HSE06 hybrid DFT predicts that Al2Pd3NiMg2 (space group I4mm) has a formation energy of -0.84 eV per atom.
rVV10 predicts that WNbSe2Te2 (space group P-6m2) has a formation energy of -0.34 eV per atom.
SOGGA gives La2O2ClBr (space group P4mm) a volume of 19.6 Å³ per atom.
PET-MAD-S 1.6 (machine-learned potential) predicts that K2MgH3F (space group Immm) (+1% biaxial strain in the (001) plane) has a volume of 15.7 Å³ per atom.
r2SCAN meta-GGA predicts that LaYSc2Au4Al4 (space group C2/m) has a density of 8.134 g/cm³, a mean distance to the nearest neighbour of 2.754 Å, a lattice constant a of 16.27 Å, a lattice constant b of 4.464 Å, a lattice constant c of 7.758 Å and a β of the conventional cell of 118.4 °.
r2SCAN meta-GGA predicts that ZnMg4S3Se2 (space group R3m) (+0.5% isotropic strain within the (0001) plane) (remark: without LO-TO splitting) has a highest zone-center phonon of 399 cm⁻¹.
r2SCAN+D3(BJ) gives CdCaBaS3 (space group Cmcm) a mean electronic relative permittivity of 4.892 and a long-wavelength refractive index (mean over directions) of 2.212.
HSE06 hybrid DFT gives SrGa4O7 (space group C2/c) (+1.6% uniaxial strain along [001], other dimensions held) a mean distance to the nearest neighbour of 1.887 Å, a shortest distance from O to its first shell of neighbours of 1.803 Å and a longest distance from O to its first shell of neighbours of 1.894 Å.